HSE06 hybrid DFT run on TlAg2LiSe2 in P-3m1 finished: formation enthalpy = -0.50 eV/atom
HSE06 hybrid DFT run on NiPt9Mg2 in P4/mmm finished: formation enthalpy = -0.47 eV/atom
vdW-DF2 run on SbB7P6As2 in P3m1 (remark: doubtful: it includes the strain energy of another functional's geometry) finished: formation enthalpy = -0.19 eV/atom
r2SCAN+D3(BJ) run on GeSnS2Se2 in Cm finished: formation enthalpy = -0.36 eV/atom
PET-OMat-S (machine-learned potential) run on AlGa2NAs2 in P3m1 finished: formation enthalpy = -0.19 eV/atom
DFT-LDA run on VMo3S7Te in Pm (remark: doubtful: it includes the strain energy of another functional's geometry) finished: formation enthalpy = -1.04 eV/atom
r2SCAN meta-GGA run on W3C2 in Cmcm finished: formation enthalpy = 0.10 eV/atom
DFT (PBEsol) run on ordered Sn0.125Si0.875 in R-3m finished: formation enthalpy = 0.07 eV/atom
r2SCAN meta-GGA run on BiPd6Te2 in I4mm finished: formation enthalpy = -0.31 eV/atom
HSE06 hybrid DFT run on Ga3Y in I4/mmm (remark: doubtful: it includes the strain energy of another functional's geometry) finished: formation enthalpy = -0.52 eV/atom
r2SCAN+rVV10 run on HfTaSeTe3 in Pm finished: formation enthalpy = -0.79 eV/atom
r2SCAN meta-GGA run on AlW in I41/amd finished: formation enthalpy = 0.34 eV/atom